Calculated properties

We ran DFT-PBEsol on Ba2ZrTiO6 [#38] (ε_biax = -1.5% in the (001) plane) (remark: doubtful) and found that its reciprocal of the direction-averaged inverse hole effective mass is 1.264 m0.
When GaAlP2 [#156] (+0.75% strain applied along the [11-20] axis) is calculated with MS2, the atomic volume is 20.7 Å³/atom.